{"formula": "orthorhombic barium metatitanate", "case": "+1.5% shear, axes [001] and [010]", "xc": "r²SCAN", "nearest-neighbor distance averaged over all atoms [Å]": 2.062, "d_min(Ba–first shell) [Å]": 2.771, "d_max from Ba to its first coordination shell [Å]": 2.977}
{"formula": "BaLa₂Se₃", "sg": "P3̄m1", "case": "+3.6% shear, axes [112̄0] and [0001]", "xc": "r²SCAN", "nearest-neighbor distance averaged over all atoms [Å]": 3.059, "d_min(La–first shell) [Å]": 3.014, "d_max from La to its first coordination shell [Å]": 3.142}
{"formula": "Hf₃CO₂", "sg": "I4/mmm", "xc": "r²SCAN", "nearest-neighbor distance averaged over all atoms [Å]": 2.221, "a [Å]": 3.234}
{"formula": "WMo3Se4Te4", "sg": "P3m1", "case": "+1.12% shear strain between [1-100] and [11-20]", "xc": "r²SCAN+D3(BJ)", "nearest-neighbor distance averaged over all atoms [Å]": 2.620, "d_min(Se–first shell) [Å]": 2.545, "d_max from Se to its first coordination shell [Å]": 2.559}
{"formula": "Nb₄N₅", "sg": "I4/m", "case": "under biaxial strain of +1.6% in the (001) plane, other dimensions fixed", "xc": "r²SCAN", "nearest-neighbor distance averaged over all atoms [Å]": 2.122, "d_min(Nb–first shell) [Å]": 2.100, "d_max from Nb to its first coordination shell [Å]": 2.266}
{"formula": "Ga₃AsBi₂", "sg": "P3m1", "case": "using the Ga₃AsSb₂ cell parameters", "xc": "r²SCAN", "nearest-neighbor distance averaged over all atoms [Å]": 2.542, "⟨d⟩ from the Bi site to its 4 NNs [Å]": 2.641}
{"formula": "PtCd5", "sg": "P-62m", "case": "on the lattice of PtAg5", "xc": "r²SCAN", "nearest-neighbor distance averaged over all atoms [Å]": 2.845, "⟨d⟩ from the Cd site to its 12 NNs [Å]": 2.881}
{"formula": "Zn₂Mg₂SeTe₃", "sg": "R3m", "case": "using the Cd₂Mg₂SeTe₃ cell parameters", "xc": "r²SCAN", "nearest-neighbor distance averaged over all atoms [Å]": 2.709, "⟨d⟩ from the Zn site to its 4 NNs [Å]": 2.728}
{"formula": "Cu2MnSiSe4", "sg": "I-42m", "case": "+1.6% biaxial strain in the (001) plane, other dimensions held", "xc": "HSE", "nearest-neighbor distance averaged over all atoms [Å]": 2.386, "d_min(Se–first shell) [Å]": 2.308, "d_max from Se to its first coordination shell [Å]": 2.618}
{"formula": "magnesium carbodiimide (MgCN₂)", "sg": "P6₃/mmc", "case": "+0.75% shear, axes [11̄00] and [112̄0]", "xc": "r²SCAN", "nearest-neighbor distance averaged over all atoms [Å]": 1.466, "d_min(C–first shell) [Å]": 1.226, "d_max from C to its first coordination shell [Å]": 1.226}
{"formula": "Sr₂OS", "sg": "R3̄m", "case": "using the Ba₂OS cell parameters", "xc": "r²SCAN", "nearest-neighbor distance averaged over all atoms [Å]": 2.933, "⟨d⟩ from the Sr site to its 6 NNs [Å]": 2.988}
{"formula": "GeSi₅", "sg": "I4̄m2", "case": "under uniaxial strain of -2.4% in the [001] direction, other dimensions fixed", "xc": "r²SCAN", "nearest-neighbor distance averaged over all atoms [Å]": 2.345, "d_min(Ge–first shell) [Å]": 2.371, "d_max from Ge to its first coordination shell [Å]": 2.371}